compound  space group  system  functional  result  measured
In2Tl2SiS6  No. 140  (100) facet  r2SCAN+rVV10  surface energy 0.2 J/m²  -
antimony pentoxide (Sb2O5)  No. 56  -  DFT-HSE06  calculated least direct gap 2.71 eV; density 6.23 g/cm³  Sb2O5 (C2/c): density 6.7 g/cm³